First-principles data

ordered In₀.₅Ga₀.₅Se, two-dimensional (2D) nanosheet, 180°-twisted bilayer, Se-on-In stacking by LDA (remark: doubtful) => electron affinity χ 5.1 eV
ordered SnS₀.₅Se₁.₅ [P3m1] by LDA => atomic volume 24 A^3/atom
Ir-Pt compound IrPt [P-6m2], periodic 1/1 multilayer by PBEsol => volumetric mass density 22.05 g/cm^3, mean nearest-neighbor separation 2.739 Å, lattice constant a 2.739 Å, lattice constant c 4.490 Å, average distance d_avg from Ir to the 12 nearest atoms 2.742 Å, average distance d_avg from Pt to the 12 nearest atoms 2.742 Å
molybdenum telluride MoTe₂, two-dimensional (2D) nanosheet, 2L, θ = 180°, Te-over-hollow registry by LDA => electron affinity χ 4.1 eV